First-principles data

Y2ZrGeTe6 (Pmn21) / r2SCAN+rVV10 / calculated energy gap 0.00 eV
stannite copper cadmium tin sulfide / r2SCANh / E_form -0.56 eV/atom
Al4B6O15 (R3) / GW (G₀W₀@r2SCAN) / calculated energy gap 9.35 eV
CuAlN (I-42d) / r2SCAN / net spin moment 0.00 μB per atom
Rb2K3Ag4TbCu4F32 (P4) / HSE06 (remark: 4f moments left out) / net spin moment 0.00 μB per atom
ZnPdV2O6 (P1) / r2SCAN+U (remark: the magnetic order is undecided) / net spin moment 0.09 μB per atom
V3MoO6 (R3) / r2SCAN+U / energy lowering from the trial's own spin structure to the most stable one found, whether collinear or non-collinear 0.0 meV per magnetic atom / stabilisation energy of non-collinear magnetic order at fixed crystal structure 0.0 meV per magnetic atom / energy lowering from the most stable collinear to a non-collinear spin structure 0.0 meV per magnetic atom / noncoplanar energy gain ΔE vs. the lowest collinear or coplanar spin arrangement 0.0 meV per magnetic atom / ΔE = E(FM) − E(lowest order, noncollinear included) 64 meV per magnetic atom / net magnetization μ₀M with unconstrained spin directions 0.00 T
Ir2Sb3O6 (P21/c), no spin / r2SCAN+rVV10 / density 10.07 g cm⁻³ / cohesive energy per atom 4.75 eV/atom / DOS at EF 0.14 per eV per atom